Simulation summary

We ran PBEsol ΔSCF on r2SCAN geometries on a pair made of a W-for-Hf substitution and a Sn-for-Hf substitution in monoclinic HfO2 (P21/c) (charge +2, atom: W with 7 O at 1.87 to 2.23 Å, part of the defect) (remark: such values missed their lab check, which had only other elements) and found that its W 4f core-level binding energy shift relative to substitutional W on the Hf site in charge state +2 is -0.11 eV.

When a pair made of a Nb-for-W substitution and a N-for-Se substitution in 2H-WSe2 (2H polytype, at the measured lattice, charge 0, atom: W with 1 N at 1.99 Å and 5 Se at 2.53 to 2.55 Å, 2.0 Å from the defect) is calculated with PBEsol ΔSCF on r2SCAN geometries (remark: such values missed their lab check, which had only other elements), the W 4f XPS chemical shift relative to the defect-free host is 0.00 eV.

When a W atom (bonded to 5 Se at 2.47 to 2.54 Å; 3.0 Å from the defect's centre; 2.9 Å into the monolayer WSe2 from the other interface) at a Se vacancy with added 2 F (charge -2; 1.2 Å into the monolayer WSe2 from the interface) in a stack of amorphous HfO2 film on a monolayer of WSe2 is calculated with PBEsol ΔSCF on HSE06+D3(BJ) geometries (remark: atoms' shifts narrowly missed their lab check; one small model of the interface), the W 4f core-level shift relative to the same atom in the defect-free structure is -1.17 eV, the W 4f chemical shift due to initial-state effects, relative to the same atom in the defect-free system is -1.11 eV and the final-state contribution to the W 4f core-level shift relative to the same atom without the defect is -0.06 eV.

When Si on Hf's site next to W on Hf's site in HfZrO4 (Pc) (polar orthorhombic phase, Hf and Zr in alternate (001) planes, charge +2, atom: W with 7 O at 1.85 to 2.25 Å, part of the defect) is calculated with HSE06 ΔSCF on r2SCAN geometries (remark: such values missed their lab check, which had only other elements), the W 4f core-level binding energy shift relative to substitutional W on the Hf site in charge state +2 is -0.28 eV.

We ran r2SCAN ΔSCF on Nb on W's site next to interstitial H in 2H-WS2 (P63/mmc) (2H polytype, at the measured lattice, charge 0, atom: W with 1 H at 1.84 Å and 6 S at 2.39 to 2.44 Å, 1.8 Å from the defect) (remark: such values missed their lab check, which had only other elements) and found that its W 4f XPS chemical shift relative to the defect-free host is 0.36 eV, its initial-state contribution to the W 4f core-level shift relative to the perfect crystal is 0.33 eV and its final-state contribution to the W 4f core-level shift relative to the perfect crystal is 0.03 eV.